Calculated properties

- magnesium oxide (Fm-3m, cubic), Ti$_{\mathrm{Mg}}$-H$_{\mathrm{i}}$ complex, charge 0, spin 1/2, about Cs symmetry, nucleus: Mg with 1 H at 1.84 Å and 6 O at 2.09 to 2.26 Å, 2.87 Å from the atom with the most spin, mean of 2 alike: HSE magnesium-25 quadrupole coupling constant eQV_zz/h -2.96 MHz, asymmetry parameter η 0.58, spin density integrated over the atom's Voronoi cell 0.003 electrons